Q: What does LC-ωPBE-D3(BJ)/SMD//B3LYP-D4 with no outer waters give for the aqueous conversion of [Zr(H2O)8]⁴⁺ (square antiprismatic, singlet) to [Zr(H2O)9]⁴⁺ (tricapped trigonal prismatic, singlet) (balanced by liquid water) (remark: not checked against measurements)?
A: The standard ΔG at 25 °C is 35.6 kJ mol⁻¹.

Q: What does r²SCAN on PBEsol geometries give for carbon atoms randomly occupying nitrogen lattice sites in hafnium mononitride in Fm-3m, No. 225 (2.9 per 100 lattice sites, or 6% of the N sites)?
A: The approximate Hf share of the projected DOS at the Fermi level is 82 %, the approximate N share of the projected DOS at the Fermi level is 17 % and the approximate C share of the projected DOS at the Fermi level is 1 %.

Q: What does r²SCAN+rVV10 give for the ligand transfer F* + AlH(CH3)2 → H* + AlF(CH3)2, which hands H to the added Al atom (originally bonded to 5 F) on α-AlF3 (01-12) surface with one additional AlF3 unit on it (1.92 nm² cell)?
A: The d(H–Al) of the new bond in the product is 1.55 angstrom.

Task: estimate the r²SCAN+rVV10//rev-vdW-DF2 result for the reaction MoCpN(CO)* → MoCpN* + CO* on Mo(110) (remark: this method puts whole depositions too far uphill).
Answer: ΔE_rxn (species adsorbed separately) 0.72 eV

Q: What does HSE06 give for La on Hf's site in monoclinic HfO2 in P21/c (charge 0, spin 1/2, about C1 symmetry)?
A: The N↑ − N↓ summed over all Hf atoms is -0.03 electrons, the N↑ − N↓ summed over all La atoms is 0.02 electrons and the N↑ − N↓ summed over all O atoms is 1.00 electrons.

Task: estimate the HSE06 result for Ru on Ti's site in tetragonal PbTiO3 in P4mm.
Answer: d_NN(Ru–O) at q = +1 1.78 angstrom, displacement of Ru from the lattice site in charge state +1 0.30 angstrom, d_NN(Ru–O) at q = 0 1.78 angstrom, displacement of Ru from the lattice site in charge state 0 0.27 angstrom, d_NN(Ru–O) at q = -1 1.94 angstrom and displacement of Ru from the lattice site in charge state -1 0.32 angstrom

Q: What does transition-state theory on HSE06-D3(BJ)//r²SCAN+rVV10 give for the reaction O-H* + HfCl4 → O-HfCl3* + HCl at a full inhibitor layer of acetic acid (bound by AcOH + OH* → C2H3O2* + H2O; 4.1 per nm²), less one molecule per cell, on amorphous MoO3 with 4.1 × 10¹⁴ OH/cm² (model of Mo native oxide) (1.46 nm² cell, gas at 10 Pa) (remark: not checked against measurements; a structure isn't fully relaxed; from a constrained structure, not a true saddle; one patch of a glass that a learned potential made; the reference layer relaxed to a lower form; the true top may be higher; with estimated vibrations)?
A: The Arrhenius parameter E_a for the rate constant from the adsorbed state at 250 °C is 0.36 eV, the lg(k/s⁻¹) for the reaction starting from the adsorbed state, 250 °C is 9.6 and the log10 of the reaction probability at 250 °C is 0.0.

Q: What does B3LYP-D4/C-PCM give for the third transition state in the aqueous cleavage of the Si-O bond of Si(OH)2F-OSi(OH)3 (a cluster model of SiO2) by water (helped by H2PO4⁻) (3 further explicit waters, etchant at 1 mol/L, associative path; at this point: H transfer)?
A: The Si(central)–O(leaving) bond length is 1.867 angstrom and the imaginary-mode frequency ν_i (magnitude) is 657 cm^-1.